Calculated properties

formula & space group & system & functional & remark & result \\
\hline
MgZnSiAl2 & I4mm & +1% uniaxial strain along [110] & vdW-DF2 & - & density of states N(E) averaged over approximately E_F ± 0.2 eV 0.310 states/eV per atom \\
Ti2TaAl3 & Cmmm & - & DFT-PBEsol & - & density of states N(E) averaged over approximately E_F ± 0.2 eV 0.660 states/eV per atom \\
CuTi2Te4 & C2/m & - & DFT-PBEsol & - & density of states N(E) averaged over approximately E_F ± 0.2 eV 0.756 states/eV per atom; G_H 30.60 GPa; Young's modulus (Voigt–Reuss–Hill average) 79.06 GPa; Poisson's ratio (Voigt–Reuss–Hill average) 0.292; polycrystalline P-wave velocity 3.861 km s⁻¹; v_t (polycrystal) 2.093 km s⁻¹ \\
Ti8Ir & I4/mmm & - & DFT-r2SCAN & - & density of states N(E) averaged over approximately E_F ± 0.2 eV 1.677 states/eV per atom \\
ZrVW & Imma & - & DFT-r2SCAN & - & density of states N(E) averaged over approximately E_F ± 0.2 eV 1.198 states/eV per atom \\
Au2Ag2Ga & P4/mbm & -3% uniaxial strain along [110], other dimensions held & DFT-r2SCAN & - & density of states N(E) averaged over approximately E_F ± 0.2 eV 0.303 states/eV per atom; σ_uniaxial (tensile > 0) -4.910 GPa \\
MoRu2 & C2/m & - & AM05 & - & density of states N(E) averaged over approximately E_F ± 0.2 eV 0.830 states/eV per atom \\
LiSc2Ni & P4/mmm & - & AM05 & - & density of states N(E) averaged over approximately E_F ± 0.2 eV 0.847 states/eV per atom; mean Fermi speed 2.955 10⁵ m/s \\
tin ditelluride (SnTe2) & P6_3mc & +3% uniaxial strain along [0001] & HSE06+D3(BJ) & - & density of states N(E) averaged over approximately E_F ± 0.2 eV 0.245 states/eV per atom \\
Ni2Co7 & Immm & +2% biaxial strain in the (100) plane & DFT-PBEsol & - & density of states N(E) averaged over approximately E_F ± 0.2 eV 1.096 states/eV per atom; spin polarisation of the electronic states near the Fermi level -72.17 %; maximum site-projected spin moment 1.730 μ_B; E_strained − E_unstrained 12.01 meV/atom; average in-plane normal stress (+ tensile, − compressive) 8.945 GPa \\
Sr2RhZnN & P4/mmm & - & DFT-HSE06 & - & density of states N(E) averaged over approximately E_F ± 0.2 eV 0.247 states/eV per atom \\
GaAl3AsSb3 & P3m1 & - & DFT-r2SCAN & doubtful: the k-mesh, or the interpolation on it, may be too coarse & density of states N(E) averaged over approximately E_F ± 0.2 eV 0.022 states/eV per atom \\
iridium trioxide (IrO3) & R-3c & -2% biaxial strain in the (11-20) plane & DFT-PBEsol & - & density of states N(E) averaged over approximately E_F ± 0.2 eV 0.438 states/eV per atom; E_strained − E_unstrained 8.824 meV/atom; average in-plane normal stress (+ tensile, − compressive) -6.418 GPa \\
Ta3Pd2 & I4/mmm & +1.5% biaxial strain in the (100) plane & DFT-PBEsol & - & density of states N(E) averaged over approximately E_F ± 0.2 eV 0.685 states/eV per atom; average in-plane normal stress (+ tensile, − compressive) 2.223 GPa \\
Nb3TaC3 & R3m & - & DFT-r2SCAN & - & density of states N(E) averaged over approximately E_F ± 0.2 eV 0.358 states/eV per atom \\
Rh8Cu & I4/mmm & - & AM05 & - & density of states N(E) averaged over approximately E_F ± 0.2 eV 1.703 states/eV per atom \\
Ta4RuFe3 & P4/mmm & - & AM05 & - & density of states N(E) averaged over approximately E_F ± 0.2 eV 0.769 states/eV per atom; spin polarisation of the electronic states near the Fermi level 55.87 %; maximum site-projected spin moment 1.323 μ_B \\
Ni3In2 & P-3m1 & - & r2SCAN-L & - & density of states N(E) averaged over approximately E_F ± 0.2 eV 0.816 states/eV per atom \\
Cr3Si-type triniobium aluminide & - & -0.5% uniaxial strain along [001] & r2SCAN+SOC & - & density of states N(E) averaged over approximately E_F ± 0.2 eV 1.451 states/eV per atom; E_strained − E_unstrained -0.197 meV/atom; σ_uniaxial (tensile > 0) 0.045 GPa \\
FeZn2Al6 & P-62m & - & DFT (LDA) & - & density of states N(E) averaged over approximately E_F ± 0.2 eV 0.416 states/eV per atom \\
Mg4Ce2PtCu & Amm2 & +3.38% shear strain between [100] and [010] & DFT-PBEsol & - & density of states N(E) averaged over approximately E_F ± 0.2 eV 2.606 states/eV per atom; spin polarisation of the electronic states near the Fermi level 70.72 %; maximum site-projected spin moment 0.740 μ_B; E_strained − E_unstrained 4.324 meV/atom; shear component of the stress tensor 1.890 GPa \\
Ca2MgAu4Ga3 & P-4m2 & - & DFT-HSE06 & - & density of states N(E) averaged over approximately E_F ± 0.2 eV 0.369 states/eV per atom \\
tetragonal yttrium dicarbide & I4/mmm & +1.8% shear strain between [100] and [001] & DFT-PBEsol & - & density of states N(E) averaged over approximately E_F ± 0.2 eV 0.249 states/eV per atom; mean Fermi speed 9.499 10⁵ m/s; E_strained − E_unstrained 0.124 meV/atom; shear component of the stress tensor 0.141 GPa \\
GaB3N2As2 & P-6m2 & on the lattice of AlB3N2As2 & DFT (LDA) & - & density of states N(E) averaged over approximately E_F ± 0.2 eV 0.214 states/eV per atom \\